Simulation summary

the dissociation step *CCN → *CN + *C on the (10-15) facet of Ru was studied in harmonic transition-state theory on optB88-vdW//rev-vdW-DF2 (remark: the same calculation in rev-vdW-DF2 missed its lab check on barriers), where its log10(kf/s⁻¹) at 200 °C equals 1.9, its log10(kf/s⁻¹) at 300 °C equals 3.8, its log10(kf/s⁻¹) at 400 °C equals 5.2 and its base-10 logarithm of the per-site reverse rate constant in s⁻¹ at 300 °C and unit coverages equals -2.2. Within harmonic transition-state theory on rev-vdW-DF2, the surface reaction CH3CCHC(CH2)O(ads) + O(ads) → CH3CCHC(CH)O(ads) + OH(ads) on Mo(321) (remark: this method missed its lab check on barriers) is found to have a log10 of the forward rate constant in s⁻¹ at 200 °C, per site at unit coverages of 0.2, a log10 of the forward rate constant in s⁻¹ at 300 °C, per site at unit coverages of 2.4, a log10 of the forward rate constant in s⁻¹ at 400 °C, per site at unit coverages of 3.9 and a base-10 logarithm of the per-site reverse rate constant in s⁻¹ at 300 °C and unit coverages of 5.1.